1. Pd3 Pt1 Sn8 (space group Pm-3m): DFT (r2SCAN) excess enthalpy over a mechanical mixture of Fm-3m PtSn2 and Fm-3m PdSn2 2.854 meV per atom